A neutral S vacancy (site 1 of 4) in monoclinic W<sub>2</sub>MoS<sub>4</sub>Se<sub>2</sub> (#8) (relative to the pure elements, supercell of 27 atoms) was studied in PBE+D3(BJ), where its E<sub>form</sub> equals 3.30 eV.
Within PBE, a Ga-for-Si substitution in Cr3Si-type Mo<sub>3</sub>Si (substitution level 1/8) is found to have a cell length a of 4.916 angstrom, a mean dopant–neighbour distance over the 12 closest atoms of 2.768 angstrom and a volumetric strain based on volume per atom of 0.437 %.